First-principles data

## 4H-CSi, Ti–Cl complex (Ti_Si–Cl_C), 4H polytype, charge +1, spin 1, on the quasi-cubic site of C and the quasi-cubic site of Si, about Cs symmetry, nucleus: Si with 3 C at 1.83 to 1.84 Å and 2 Si at 2.61 to 2.62 Å, 4.14 Å from the atom with the most spin
r2SCAN on HSE06 geometries results
remark: the ground state is unsure; the isotropic part lacks core polarization
isotropic ²⁹Si hyperfine coupling a: -79.1 MHz
axial ²⁹Si hyperfine coupling b (A∥ = a + 2b): -26.1 MHz

## diamond cubic Si (Fd-3m), Ga on Si's site next to interstitial Cr, charge 0, spin 5/2, about C3v symmetry, nucleus: Si with 4 Si at 2.32 to 2.35 Å, 4.82 Å from the atom with the most spin, mean of 3 alike
r2SCAN on HSE06 geometries results
remark: the isotropic part lacks core polarization
isotropic ²⁹Si hyperfine coupling a: -6.09 MHz
axial ²⁹Si hyperfine coupling b (A∥ = a + 2b): -0.38 MHz